## bare Al(111) surface, ordered monolayer of the carboxylic acid C12H24O3 (R-COOH → RCOO* + ½ H2, R = 11-hydroxyundecyl), 4.84 molecules/nm², 1 per cell
rev-vdW-DF2 results
remark: not checked against measurements
work function of the uncoated surface: 4.32 eV

## bare Ir(111), ordered monolayer of the carboxylic acid C7H5F9O2 (R-COOH → RCOO* + ½ H2, R = 1H,1H,2H,2H-perfluorohexyl), 2.62 molecules per nm², 1 per cell
BEEF-vdW on rev-vdW-DF2 geometries results
remark: not checked against measurements
work function of the uncoated surface: 5.72 eV

## bare Cu(110) surface, ordered monolayer of the thiol C6H6S (R-SH → RS* + ½ H2, R = phenyl), 4.46 molecules/nm², 2 per cell
BEEF-vdW on rev-vdW-DF2 geometries results
remark: not checked against measurements
work function of the uncoated surface: 4.65 eV

## bare Ta(110), ordered monolayer of the alkyne C8H6 (R-C≡CH → RCC* + ½ H2, R = phenyl), 5.21 molecules per nm², 2 per cell
optB88-vdW on rev-vdW-DF2 geometries results
remark: not checked against measurements; noisy by about 0.05 eV
work function of the uncoated surface: 4.99 eV

## clean (110) facet of NiAl, ordered monolayer of the thiol C12H23F3S (R-SH → RS* + ½ H2, R = 12,12,12-trifluorododecyl), 2.89 molecules/nm², 1 per cell
optB88-vdW on rev-vdW-DF2 geometries results
remark: not checked against measurements; noisy by about 0.05 eV
work function of the uncoated surface: 4.90 eV